Computed values

When the (001) surface of Nb-Cd compound Nb$_3$Cd [C2/m, #12] is calculated with r2SCAN meta-GGA, the electron work function is 4.56 eV.
When Ag$_2$InGaTe$_2$Se$_2$ [C2, #5] is calculated with HSE06 hybrid DFT, the calculated minimum vertical gap between the valence and conduction bands is 1.15 eV.
We ran r²SCAN+rVV10 on ordered W$_{0.75}$Mo$_{0.25}$S$_2$ [P-6m2, #187] and found that its ρ is 6.91 g/cm³, its energy relative to the most stable decomposition products is 0 meV per atom and its cohesive energy (E$_{coh}$) is 5.59 eV atom⁻¹.
When barium zinc tin oxide (Ba$_6$ZnSnO$_2$) [Pmma, #51] is calculated with r2SCAN meta-GGA, the largest atomic magnetic moment is 0.31 μB, the saturation magnetisation μ_0M_s is 0.00 T, the absolute value of the spin polarization at E$_F$ is 0.00 % and the energy gain of the FM state over the most stable alternative spin configuration is -19 meV per magnetic atom.
We ran r2SCAN meta-GGA on YMnBi2 [P-3m1] and found that its volume is 28.2 Å3/atom.
We ran r2SCAN meta-GGA on the Ti-Pt-Hg compound TiPt$_5$Hg$_2$ [I4/mmm, #139] and found that its net magnetic moment μ is 0.00 μ_B/atom.
When iron oxide (Fe$_9$O$_{10}$) [P-1, #2] is calculated with r²SCAN+U, the volume is 10.4 Å3/atom.
When Li$_2$MgGeSe$_4$ [P2$_1$, #4] is calculated with r²SCAN+rVV10, the E$_f$ is -1.04 eV atom⁻¹.
When Ti$_3$AlGeSi$_4$ [Cmc2$_1$, #36] is calculated with r2SCAN meta-GGA, the volume is 14.7 Å3/atom.
We ran r2SCAN meta-GGA on CoSc9Al2Ta3Nb9O48 [P1] and found that its B$_0$ is 192 GPa.
We ran r²SCAN+rVV10 on calcium magnesium tin telluride (CaMgSnTe$_3$) [P3m1, #156] and found that its E$_f$ is -1.03 eV atom⁻¹.
When Na3PtO4 [I4/m] is calculated with r2SCAN meta-GGA, the E$_f$ is -1.18 eV atom⁻¹.